Calculations on Co2Hf5 (#15) with DFT-r2SCAN yield a N(EF) of 0.75 per eV per atom.
Calculations on Au3RuSc4 (#123) with DFT-r2SCAN yield a N(EF) of 0.56 per eV per atom.
Calculations on Mg3ScY4 (#123) with DFT-r2SCAN yield a N(EF) of 1.10 per eV per atom.
With DFT-r2SCAN, we obtain for long-period superstructure epsilon-SnCu3 a N(EF) of 0.26 per eV per atom.
Calculations on Ir5ZrY4 (#123) with DFT-r2SCAN yield a N(EF) of 0.37 per eV per atom.
With r2SCAN+rVV10, we obtain for Au3SrSb2 (#2) a N(EF) of 0.16 per eV per atom.
Calculations on FeZrAs2 (#129) with DFT-r2SCAN yield a N(EF) of 0.44 per eV per atom.
Calculations on Ir6MnTi (#123) with DFT-r2SCAN yield a N(EF) of 0.80 per eV per atom.
Calculations on MnNbTi2 (#123) with DFT-r2SCAN yield a N(EF) of 0.75 per eV per atom.
Calculations on Ni4Ca3As4 (#71) with DFT-r2SCAN yield a N(EF) of 0.53 per eV per atom.
Calculations on SnAu2Gd2 (#127) with DFT-r2SCAN yield a N(EF) of 0.41 per eV per atom.
With DFT-r2SCAN, we obtain for Sn4Pd6Y (#187) a N(EF) of 0.55 per eV per atom.
With DFT-r2SCAN, we obtain for Hf3Mg (#139) a N(EF) of 0.57 per eV per atom.
Calculations on LuRhAl (Pnma) with DFT-r2SCAN yield a N(EF) of 0.49 per eV per atom.
Calculations on InTaPd2 (#123) with DFT-r2SCAN yield a N(EF) of 0.63 per eV per atom.
With DFT-r2SCAN, we obtain for Ca2Ir4AlGe3 (P-4m2) a N(EF) of 0.38 per eV per atom.
With DFT-r2SCAN, we obtain for InCa5 (#123) a N(EF) of 0.72 per eV per atom.
Calculations on MnAg6GeS8 (#216) with DFT-r2SCAN yield a N(EF) of 0.48 per eV per atom.
With DFT-r2SCAN, we obtain for PdScB4 (#55) a N(EF) of 0.32 per eV per atom.
With DFT-r2SCAN, we obtain for Mn3B4 (#71) a N(EF) of 0.26 per eV per atom.
With DFT-r2SCAN, we obtain for IrRhSrB2 (#119) a N(EF) of 0.098 per eV per atom.
Calculations on AlRh3Ca2Si4 (#115) with DFT-r2SCAN yield a N(EF) of 0.50 per eV per atom.
Calculations on Cr6GaSi (Pm-3) with DFT-r2SCAN yield a N(EF) of 0.42 per eV per atom.
With DFT-r2SCAN, we obtain for PdNb6Ta5 (#71) a N(EF) of 0.97 per eV per atom.